DFT results

| formula | system | method | nearest-neighbour Ar–Ru distance, charge state +2 [Å] | nearest-neighbour Ar–Ru distance, charge state +1 [Å] | nearest-neighbour Ar–Ru distance, charge state 0 [Å] |
|---|---|---|---|---|---|
| B20 RuSi | Ar interstitial (Ar_i) | DD-RSH-CAM | 2.16 | 2.17 | 2.15 |